Relaxed structures from a DFT study of these cases:
- a Si dangling bond (backed by two Si and one O) with As in place of the Si near the interface of Al2O3 on Si(001)
- a Si dangling bond (backed by two Si and one O) near the interface of Al2O3 on Si(001)

They can include metastable forms and reference structures, such as a clean host or a free molecule. Learned potentials proposed many of the starting structures, and made any amorphous part.

A periodic cell (Al54AsH3O93Si103, charge -4), relaxed in r2SCAN:
254
Lattice="10.8885 0 0 0 10.8885 0 0.0498 0.3116 31.9149" pbc="T T T"
O 4.071 7.054 0.142
Si 0.17 5.518 0.353
Si 6.036 10.434 0.522
As 3.333 2.369 0.585
Si 8.418 2.593 0.556
Si 5.126 5.856 0.563
Si 10.795 0.476 0.707
Si 3.087 8.242 0.716
Si 7.773 8.757 0.66
Si 9.687 4.189 1.8
Si 6.851 6.936 1.849
Si 1.392 6.987 1.8
Si 6.911 1.344 1.851
Si 1.61 1.559 1.932
Si 4.107 4.157 1.875
Si 9.561 9.704 1.881
Si 4.348 9.673 2.013
Si 8.292 5.559 3.148
Si 0.113 2.855 3.25
Si 5.579 2.855 3.166
Si 2.734 5.564 3.198
Si 0.088 8.326 3.207
Si 2.862 0.112 3.271
Si 8.265 0.134 3.344
Si 5.582 8.238 3.369
Si 4.215 1.516 4.59
Si 9.664 1.496 4.647
Si 1.435 4.231 4.634
Si 6.955 4.184 4.564
Si 4.143 6.871 4.614
Si 9.612 6.942 4.569
Si 1.483 9.633 4.614
Si 6.93 9.625 4.7
Si 5.557 5.53 5.936
Si 0.131 0.116 5.977
Si 5.542 0.141 5.991
Si 2.828 2.855 5.96
Si 8.292 2.864 5.987
Si 0.08 5.595 5.977
Si 2.813 8.255 5.981
Si 8.293 8.268 6.016
Si 1.471 1.49 7.347
Si 4.191 4.204 7.326
Si 6.891 6.906 7.338
Si 4.168 9.643 7.339
Si 9.656 9.658 7.348
Si 6.917 1.499 7.356
Si 9.63 4.224 7.362
Si 1.456 6.929 7.367
Si 2.809 0.113 8.705
Si 8.287 0.128 8.703
Si 0.101 2.846 8.709
Si 5.535 2.858 8.696
Si 2.835 5.559 8.697
Si 8.258 5.574 8.712
Si 0.109 8.311 8.713
Si 5.539 8.284 8.696
Si 4.173 1.485 10.044
Si 9.625 1.493 10.103
Si 1.464 4.208 10.062
Si 6.896 4.212 10.071
Si 4.185 6.92 10.079
Si 9.611 6.974 10.057
Si 6.921 9.644 10.053
Si 1.442 9.663 10.105
Si 5.575 0.157 11.362
Si 2.793 2.814 11.391
Si 8.216 2.84 11.434
Si 0.093 5.605 11.363
Si 5.587 5.595 11.44
Si 2.803 8.271 11.414
Si 8.259 8.302 11.441
Si 0.085 0.134 11.48
Si 4.205 4.158 12.691
Si 9.574 4.287 12.696
Si 4.23 9.664 12.665
Si 1.448 1.51 12.835
Si 6.869 1.472 12.842
Si 1.42 6.922 12.788
Si 6.95 6.949 12.862
Si 9.562 9.676 12.856
Si 10.875 2.938 14.024
Si 2.855 5.501 13.979
Si 2.904 10.975 14.029
Si 0.031 8.267 14.144
Si 5.568 8.402 14.081
Si 5.488 2.838 14.158
Si 8.315 5.563 14.207
Si 8.183 0.152 14.272
Si 4.186 6.95 15.242
Si 1.471 4.179 15.341
Si 1.492 9.653 15.342
Si 4.117 1.462 15.545
Si 9.529 1.671 15.515
Si 6.874 4.18 15.518
Si 9.628 6.945 15.668
Si 6.787 9.681 15.702
Si 0.505 0.593 16.361
Si 2.166 2.271 16.517
Si 5.733 5.893 16.613
Si 2.706 8.115 16.582
Si 0.549 5.808 16.711
Si 7.981 2.721 17.026
Si 7.988 8.094 17.002
Si 5.609 0.431 17.058
O 1.612 7.002 17.173
O 6.871 6.899 17.31
O 6.977 1.386 17.517
H 4.948 5.335 17.734
H 0.175 0.292 17.795
O 3.596 8.719 17.784
O 2.174 2.374 18.201
O 0.424 5.054 18.177
O 8.518 8.745 18.389
O 8.302 3.332 18.476
O 5.199 0.387 18.722
Al 1.595 0.853 19.211
Al 1.042 3.626 19.196
O 1.494 10.024 19.296
Al 7.005 0.893 19.388
Al 3.708 8.274 19.439
O 8.767 0.606 19.597
O 2.473 4.667 19.599
O 5.41 7.611 19.611
O 0.333 2.05 19.668
Al 1.137 6.047 19.715
O 5.38 4.7 19.842
O 7.905 5.6 19.866
Al 8.633 9.629 19.917
Al 6.24 6.147 20.029
O 2.234 7.47 20.003
Al 7.648 3.764 20.135
O 10.675 7.209 20.088
O 6.576 2.301 20.317
O 6.902 10.163 20.317
Al 4.416 0.229 20.39
Al 0.841 8.778 20.354
O 2.866 1.066 20.472
O 0.233 4.685 20.54
Al 9.822 1.596 20.612
Al 3.87 4.422 20.585
Al 9.115 6.614 20.706
O 4.266 9.419 20.678
O 10.15 9.621 20.801
Al 6.001 8.722 20.957
O 8.067 8.092 21.086
O 9.068 3.125 21.166
O 4.102 3.023 21.64
O 6.101 6.6 21.787
O 5.219 0.736 21.906
O 10.576 0.924 22.039
Al 2.744 1.912 22.028
O 3.39 5.487 22.017
Al 5.834 2.511 22.074
O 6.927 4.055 22.063
Al 10.454 4.41 22.136
O 1.346 9.198 22.114
O 9.084 5.678 22.241
O 1.482 3.147 22.352
Al 10.606 10.027 22.515
Al 4.644 6.458 22.748
O 6.188 9.136 22.723
O 7.361 1.666 22.904
Al 8.189 8.431 22.887
Al 6.656 10.929 22.882
Al 8.313 3.125 22.983
Al 2.168 4.638 23.007
O 0.713 5.601 23.06
Al 7.203 5.573 23.112
O 3.957 7.955 23.23
O 9.976 8.288 23.179
O 8.337 10.209 23.22
O 2.096 0.891 23.292
Al 2.401 8.746 23.403
Al 0.384 1.774 23.531
O 10.053 3.156 23.455
O 5.328 2.774 23.98
O 5.473 5.571 23.987
Al 10.877 6.973 23.959
O 7.62 7.155 23.97
Al 4.946 9.194 24.249
O 10.699 10.821 24.241
O 7.942 4.355 24.33
O 2.989 4.09 24.438
O 5.744 10.831 24.483
O 1.441 7.837 24.581
O 3.188 9.774 24.654
Al 4.738 4.228 24.758
Al 9.077 10.515 24.829
Al 2.15 0.432 25.064
Al 5.099 1.439 25.075
O 1.02 2.028 25.302
O 10.211 6.152 25.36
O 3.454 1.532 25.562
Al 8.827 5.088 25.634
O 5.617 8.277 25.624
Al 7.328 7.709 25.662
O 8.49 9.079 25.674
Al 2.287 3.14 25.891
O 8.481 0.655 26.151
Al 1.928 8.416 26.232
O 1.434 10.215 26.446
O 4.497 4.447 26.521
O 1.774 4.921 26.486
O 7.669 6.13 26.464
O 5.854 2.059 26.57
O 3.379 7.414 26.828
O 9.837 4.274 26.873
Al 0.26 5.723 26.944
O 0.681 7.535 27.147
Al 7.336 1.428 27.207
Al 3.251 5.647 27.159
Al 8.175 9.799 27.341
Al 5.093 8.13 27.418
O 2.867 2.821 27.593
O 7.161 8.341 27.609
Al 4.703 2.906 27.695
Al 0.433 10.911 27.784
O 9.896 9.801 27.899
Al 9.673 3.047 28.086
O 7.955 2.689 28.221
Al 7.524 6.657 28.189
O 7.026 10.928 28.219
O 5.607 6.611 28.328
O 10.582 1.559 28.391
O 4.643 9.486 28.354
Al 10.573 8.204 28.453
O 9.281 7.065 28.611
O 0.434 5.456 28.767
O 4.463 1.421 28.867
O 1.849 11.093 28.926
Al 2.717 1.74 28.97
O 5.577 3.838 28.959
O 3.23 5.321 28.966
Al 5.42 10.794 29.146
O 7.913 5.257 29.256
Al 4.949 5.437 29.457
Al 7.237 3.683 29.565
O 9.931 3.622 29.743
Al 9.691 5.567 29.66
O 0.627 8.744 29.737
Al 1.71 4.69 29.758
O 1.624 2.858 29.868
Al 10.888 2.148 30.218
Al 1.506 10.037 30.342
O 5.758 10.857 30.853
O 0.497 0.486 31.048
O 5.584 5.564 31.035
O 7.572 3.18 31.163
O 9.94 6.269 31.233
H 8.234 8.706 31.184
O 1.413 5.167 31.388
O 2.692 9.556 31.446
O 9.838 1.992 31.877

A periodic cell (Al54AsH3O93Si103, charge -3, net moment 1 μB), relaxed in r2SCAN:
254
Lattice="10.8885 0 0 0 10.8885 0 0.0498 0.3116 31.9149" pbc="T T T"
O 4.072 7.059 0.134
Si 0.175 5.514 0.347
Si 8.418 2.591 0.549
Si 6.038 10.432 0.514
As 3.342 2.361 0.588
Si 5.124 5.859 0.552
Si 7.774 8.755 0.647
Si 10.792 0.474 0.696
Si 3.087 8.247 0.703
Si 6.91 1.343 1.841
Si 9.687 4.188 1.791
Si 6.851 6.935 1.836
Si 1.393 6.989 1.787
Si 1.606 1.557 1.922
Si 4.105 4.161 1.865
Si 9.56 9.701 1.87
Si 4.349 9.673 2.003
Si 5.575 2.854 3.148
Si 8.291 5.558 3.134
Si 0.112 2.854 3.238
Si 2.731 5.566 3.185
Si 0.087 8.324 3.193
Si 2.861 0.112 3.256
Si 8.264 0.131 3.33
Si 5.583 8.236 3.355
Si 6.953 4.182 4.547
Si 4.212 1.517 4.572
Si 9.663 1.493 4.631
Si 1.434 4.231 4.618
Si 4.144 6.87 4.597
Si 9.61 6.94 4.552
Si 1.482 9.632 4.597
Si 6.929 9.624 4.684
Si 2.827 2.855 5.946
Si 5.556 5.528 5.92
Si 0.13 0.113 5.962
Si 5.54 0.141 5.974
Si 8.291 2.862 5.969
Si 0.078 5.593 5.96
Si 2.812 8.253 5.964
Si 8.292 8.267 6
Si 1.469 1.488 7.329
Si 6.915 1.498 7.337
Si 4.19 4.204 7.31
Si 9.629 4.222 7.343
Si 1.455 6.927 7.347
Si 6.889 6.904 7.321
Si 4.166 9.642 7.319
Si 9.655 9.655 7.332
Si 2.808 0.111 8.691
Si 8.285 0.125 8.69
Si 0.097 2.845 8.696
Si 5.534 2.858 8.683
Si 2.834 5.558 8.685
Si 8.257 5.57 8.699
Si 0.108 8.307 8.7
Si 5.536 8.284 8.682
Si 4.173 1.484 10.028
Si 1.462 4.207 10.046
Si 9.612 6.967 10.043
Si 6.916 9.645 10.04
Si 9.621 1.49 10.088
Si 6.894 4.211 10.059
Si 4.183 6.921 10.066
Si 1.441 9.66 10.09
Si 5.57 0.157 11.359
Si 2.795 2.817 11.384
Si 8.217 2.84 11.431
Si 0.091 5.6 11.36
Si 5.584 5.593 11.435
Si 2.804 8.274 11.412
Si 8.258 8.301 11.433
Si 0.079 0.128 11.471
Si 4.206 4.158 12.69
Si 9.575 4.282 12.696
Si 4.225 9.668 12.668
Si 1.445 1.507 12.819
Si 6.867 1.471 12.837
Si 1.42 6.921 12.78
Si 9.559 9.673 12.849
Si 6.946 6.95 12.854
Si 10.874 2.932 14.034
Si 2.857 5.502 13.987
Si 2.898 10.979 14.042
Si 0.029 8.266 14.147
Si 5.566 8.404 14.088
Si 5.488 2.842 14.164
Si 8.312 5.56 14.212
Si 8.181 0.143 14.271
Si 4.186 6.953 15.248
Si 1.468 4.181 15.344
Si 1.481 9.659 15.349
Si 9.526 1.659 15.517
Si 6.872 4.18 15.529
Si 4.117 1.467 15.557
Si 9.625 6.944 15.667
Si 6.785 9.682 15.711
Si 0.497 0.594 16.38
Si 2.166 2.28 16.546
Si 5.728 5.89 16.627
Si 2.705 8.122 16.591
Si 0.544 5.808 16.719
Si 7.982 2.717 17.044
Si 7.991 8.096 17.009
Si 5.602 0.433 17.085
O 1.606 7.006 17.154
O 6.874 6.899 17.296
O 6.975 1.384 17.522
H 4.943 5.335 17.748
H 0.172 0.301 17.811
O 3.602 8.716 17.788
O 2.168 2.373 18.219
O 0.429 5.051 18.174
O 8.529 8.749 18.384
O 8.318 3.332 18.483
O 5.187 0.392 18.735
Al 1.594 0.859 19.247
Al 1.016 3.635 19.228
O 1.496 10.031 19.288
Al 7.006 0.887 19.412
Al 3.721 8.267 19.447
O 8.767 0.602 19.604
O 2.45 4.667 19.629
O 5.421 7.608 19.609
O 0.324 2.049 19.681
Al 1.132 6.055 19.733
O 5.356 4.712 19.839
O 7.906 5.593 19.873
Al 8.636 9.617 19.925
Al 6.241 6.141 20.049
O 2.237 7.474 19.997
O 10.677 7.222 20.087
Al 7.668 3.759 20.157
O 6.58 2.308 20.317
O 6.903 10.148 20.304
Al 4.407 0.228 20.416
Al 0.846 8.787 20.357
O 2.859 1.069 20.5
O 0.179 4.709 20.526
Al 9.819 1.582 20.632
Al 3.86 4.428 20.603
Al 9.132 6.592 20.72
O 4.269 9.414 20.683
O 10.158 9.63 20.801
Al 6.006 8.714 20.964
O 8.082 8.085 21.087
O 9.076 3.112 21.183
O 4.101 3.025 21.649
O 6.106 6.611 21.794
O 5.239 0.734 21.906
Al 2.712 1.952 22.037
O 3.399 5.503 22.025
O 10.579 0.919 22.053
Al 5.836 2.514 22.084
O 6.933 4.058 22.062
O 1.352 9.208 22.117
Al 10.488 4.39 22.154
O 1.469 3.212 22.301
O 9.093 5.661 22.256
Al 10.602 10.021 22.522
O 6.197 9.139 22.725
Al 4.655 6.464 22.763
O 7.371 1.669 22.908
Al 8.192 8.427 22.89
Al 6.667 10.932 22.891
Al 8.322 3.127 22.993
Al 2.177 4.663 23.017
O 0.721 5.62 23.061
Al 7.215 5.57 23.122
O 3.963 7.958 23.239
O 9.981 8.291 23.181
O 8.347 10.207 23.217
O 2.075 0.942 23.31
Al 2.408 8.752 23.406
O 10.063 3.144 23.478
Al 0.347 1.734 23.586
O 5.335 2.774 23.98
O 5.481 5.565 23.993
Al 10.882 6.982 23.97
O 7.625 7.155 23.974
O 7.947 4.351 24.337
Al 4.953 9.203 24.25
O 10.687 10.827 24.253
O 2.987 4.078 24.436
O 5.762 10.834 24.49
O 1.447 7.851 24.588
O 3.204 9.808 24.621
Al 4.739 4.223 24.761
Al 9.066 10.513 24.836
Al 2.173 0.439 25.075
Al 5.112 1.441 25.08
O 1.016 2.015 25.342
O 10.215 6.154 25.364
O 3.467 1.544 25.57
Al 8.83 5.091 25.638
O 5.617 8.279 25.624
Al 7.327 7.709 25.666
O 8.489 9.077 25.679
Al 2.285 3.143 25.902
O 8.484 0.657 26.156
Al 1.921 8.408 26.249
O 1.449 10.209 26.441
O 4.492 4.443 26.521
O 1.775 4.923 26.485
O 7.669 6.129 26.467
O 5.86 2.062 26.574
O 3.377 7.414 26.829
O 9.839 4.277 26.877
Al 0.26 5.721 26.95
Al 7.339 1.426 27.212
Al 3.252 5.647 27.161
O 0.677 7.532 27.159
Al 8.178 9.796 27.349
Al 5.093 8.13 27.419
O 2.863 2.823 27.602
O 7.16 8.339 27.612
Al 4.701 2.902 27.696
Al 0.434 10.92 27.766
O 9.905 9.801 27.901
Al 9.673 3.048 28.086
O 7.957 2.688 28.225
Al 7.523 6.655 28.192
O 7.028 10.925 28.222
O 5.605 6.609 28.325
O 10.584 1.562 28.387
O 4.639 9.484 28.354
Al 10.571 8.203 28.467
O 9.279 7.064 28.617
O 0.434 5.45 28.771
O 4.46 1.416 28.866
O 1.842 11.086 28.919
Al 2.715 1.732 28.97
O 5.574 3.834 28.959
O 3.229 5.32 28.967
Al 5.419 10.792 29.142
O 7.912 5.254 29.258
Al 4.949 5.434 29.453
Al 7.235 3.681 29.563
O 9.931 3.619 29.746
Al 9.689 5.563 29.659
Al 1.711 4.684 29.757
O 0.622 8.723 29.762
O 1.628 2.85 29.878
Al 10.888 2.144 30.21
Al 1.5 10.03 30.335
O 5.757 10.856 30.85
O 0.492 0.482 31.043
O 5.585 5.562 31.031
O 7.566 3.179 31.163
O 9.939 6.263 31.234
H 8.237 8.704 31.173
O 1.42 5.159 31.391
O 2.693 9.569 31.443
O 9.835 1.989 31.875

A periodic cell (Al54AsH3O93Si103, charge -2), relaxed in r2SCAN:
254
Lattice="10.8885 0 0 0 10.8885 0 0.0498 0.3116 31.9149" pbc="T T T"
O 4.074 7.065 0.126
Si 0.18 5.514 0.345
Si 8.419 2.591 0.545
Si 5.123 5.864 0.544
Si 6.042 10.431 0.509
As 3.351 2.349 0.597
Si 7.775 8.752 0.638
Si 10.788 0.469 0.69
Si 3.09 8.252 0.694
Si 6.91 1.344 1.835
Si 9.688 4.188 1.784
Si 6.851 6.935 1.829
Si 1.395 6.993 1.778
Si 1.599 1.555 1.917
Si 4.102 4.167 1.857
Si 9.557 9.698 1.863
Si 4.351 9.675 1.997
Si 5.572 2.854 3.132
Si 8.29 5.557 3.122
Si 2.861 0.113 3.244
Si 0.11 2.855 3.229
Si 2.727 5.568 3.174
Si 0.086 8.324 3.182
Si 8.262 0.13 3.319
Si 5.582 8.236 3.344
Si 6.951 4.182 4.532
Si 9.608 6.94 4.537
Si 4.21 1.52 4.558
Si 9.662 1.491 4.618
Si 1.432 4.231 4.606
Si 4.143 6.869 4.583
Si 1.481 9.632 4.583
Si 6.927 9.624 4.672
Si 0.129 0.112 5.947
Si 2.826 2.857 5.932
Si 5.556 5.528 5.904
Si 0.075 5.594 5.944
Si 2.811 8.252 5.947
Si 5.537 0.142 5.956
Si 8.29 2.861 5.952
Si 8.291 8.267 5.985
Si 1.467 1.489 7.31
Si 6.914 1.499 7.317
Si 4.19 4.206 7.293
Si 9.627 4.221 7.323
Si 1.454 6.927 7.328
Si 6.887 6.904 7.303
Si 4.164 9.643 7.3
Si 9.653 9.655 7.315
Si 2.807 0.111 8.673
Si 8.282 0.125 8.672
Si 0.093 2.846 8.678
Si 5.534 2.86 8.666
Si 2.833 5.561 8.668
Si 8.255 5.568 8.681
Si 0.106 8.306 8.683
Si 5.533 8.286 8.664
Si 4.172 1.485 10.008
Si 1.46 4.209 10.026
Si 6.893 4.211 10.045
Si 9.611 6.963 10.025
Si 6.911 9.649 10.023
Si 9.616 1.491 10.069
Si 4.181 6.924 10.05
Si 1.44 9.659 10.07
Si 5.564 0.158 11.352
Si 2.798 2.823 11.371
Si 8.217 2.84 11.424
Si 0.088 5.597 11.352
Si 5.579 5.593 11.425
Si 2.804 8.28 11.405
Si 8.255 8.3 11.421
Si 0.071 0.123 11.456
Si 4.206 4.159 12.685
Si 9.578 4.278 12.694
Si 4.218 9.676 12.668
Si 1.442 1.504 12.795
Si 6.865 1.47 12.828
Si 1.419 6.921 12.768
Si 6.94 6.952 12.842
Si 9.556 9.669 12.837
Si 10.873 2.925 14.046
Si 2.858 5.503 13.996
Si 5.562 8.408 14.097
Si 2.889 10.984 14.06
Si 5.486 2.847 14.171
Si 8.308 5.556 14.218
Si 0.024 8.266 14.153
Si 8.179 11.021 14.271
Si 4.181 6.958 15.257
Si 1.466 4.184 15.351
Si 1.465 9.667 15.362
Si 9.521 1.647 15.52
Si 6.867 4.183 15.542
Si 4.115 1.474 15.572
Si 9.62 6.943 15.669
Si 6.782 9.684 15.721
Si 0.483 0.596 16.411
Si 2.167 2.288 16.584
Si 5.718 5.891 16.645
Si 2.699 8.13 16.609
Si 0.536 5.805 16.734
Si 7.993 8.099 17.021
Si 5.596 0.436 17.117
Si 7.982 2.715 17.064
O 1.597 7.009 17.144
O 6.876 6.901 17.284
O 6.972 1.384 17.529
H 0.16 0.311 17.839
H 4.934 5.339 17.767
O 3.608 8.714 17.797
O 2.167 2.372 18.246
O 0.43 5.042 18.174
O 8.54 8.754 18.383
O 8.334 3.335 18.491
O 5.176 0.399 18.752
Al 1.598 0.868 19.293
Al 0.992 3.648 19.271
O 1.5 10.043 19.283
Al 7.01 0.883 19.441
Al 3.737 8.262 19.459
O 8.77 0.602 19.615
O 5.436 7.608 19.607
O 0.319 2.052 19.703
O 2.429 4.675 19.655
O 5.335 4.729 19.84
Al 1.132 6.07 19.753
O 7.91 5.589 19.882
Al 8.643 9.608 19.938
O 2.242 7.484 19.995
Al 6.244 6.136 20.071
O 10.682 7.241 20.086
Al 7.69 3.758 20.18
O 6.588 2.318 20.321
O 6.907 10.135 20.296
Al 4.402 0.228 20.45
Al 0.853 8.801 20.366
O 2.856 1.071 20.538
O 0.13 4.742 20.519
Al 3.851 4.438 20.622
Al 9.819 1.569 20.66
Al 9.152 6.573 20.735
O 4.276 9.41 20.694
O 10.168 9.644 20.805
Al 6.017 8.706 20.977
O 8.1 8.08 21.091
O 9.089 3.105 21.201
O 4.107 3.031 21.659
O 6.113 6.628 21.803
O 5.263 0.736 21.912
O 3.411 5.526 22.035
O 10.579 0.914 22.081
Al 2.69 1.996 22.055
Al 5.843 2.521 22.098
O 6.942 4.064 22.064
O 1.359 9.22 22.124
O 1.476 3.289 22.235
Al 10.524 4.381 22.174
O 9.102 5.65 22.273
Al 10.598 10.014 22.537
O 6.209 9.145 22.731
Al 4.669 6.474 22.782
O 7.386 1.674 22.914
Al 8.197 8.425 22.898
Al 6.682 10.938 22.906
Al 8.339 3.132 23.006
Al 2.188 4.695 23.027
O 0.73 5.644 23.066
Al 7.229 5.569 23.136
O 9.987 8.293 23.186
O 8.359 10.207 23.22
O 2.051 1 23.335
O 3.971 7.964 23.254
Al 2.417 8.762 23.414
O 10.084 3.137 23.499
Al 0.311 1.692 23.652
O 5.344 2.774 23.983
O 5.49 5.559 23.999
Al 10.889 6.993 23.988
O 7.63 7.155 23.983
O 7.958 4.348 24.346
Al 4.961 9.214 24.257
O 10.68 10.82 24.276
O 2.984 4.068 24.434
O 5.782 10.84 24.502
O 1.455 7.867 24.601
O 3.222 9.847 24.589
Al 4.738 4.219 24.766
Al 9.056 10.509 24.851
Al 2.194 0.447 25.092
Al 5.124 1.446 25.089
O 1.01 1.998 25.393
O 10.219 6.157 25.373
O 3.479 1.558 25.579
Al 8.834 5.093 25.649
O 5.616 8.283 25.629
Al 7.324 7.707 25.676
O 8.485 9.075 25.689
Al 2.283 3.145 25.918
O 8.488 0.663 26.16
Al 1.917 8.4 26.272
O 1.467 10.203 26.442
O 4.487 4.44 26.523
O 1.776 4.926 26.487
O 7.668 6.128 26.472
O 5.866 2.066 26.583
O 3.377 7.413 26.835
O 9.842 4.278 26.884
Al 0.261 5.718 26.961
Al 7.343 1.425 27.221
Al 3.254 5.646 27.168
O 0.674 7.528 27.174
Al 5.093 8.129 27.425
Al 8.18 9.79 27.364
O 2.861 2.826 27.615
O 7.159 8.336 27.622
Al 4.699 2.899 27.701
Al 0.438 10.928 27.755
O 9.913 9.802 27.904
Al 9.674 3.049 28.091
O 7.96 2.687 28.231
Al 7.522 6.653 28.198
O 7.03 10.922 28.228
O 5.602 6.605 28.326
O 10.586 1.564 28.39
O 4.636 9.483 28.356
Al 10.57 8.203 28.481
O 9.278 7.063 28.623
O 0.436 5.445 28.779
O 4.459 1.413 28.869
O 1.838 11.083 28.918
Al 2.715 1.728 28.977
O 5.572 3.832 28.963
O 3.228 5.318 28.973
Al 5.418 10.79 29.141
O 7.911 5.252 29.263
Al 4.948 5.431 29.454
Al 7.233 3.679 29.564
Al 9.688 5.56 29.662
O 9.932 3.617 29.752
Al 1.713 4.678 29.762
O 0.618 8.709 29.783
O 1.631 2.845 29.892
Al 10.889 2.14 30.208
Al 1.497 10.026 30.332
O 5.755 10.857 30.85
O 0.488 0.477 31.041
O 5.588 5.56 31.031
O 7.561 3.178 31.166
O 9.941 6.26 31.238
H 8.239 8.699 31.165
O 1.428 5.154 31.399
O 2.696 9.581 31.441
O 9.832 1.985 31.877
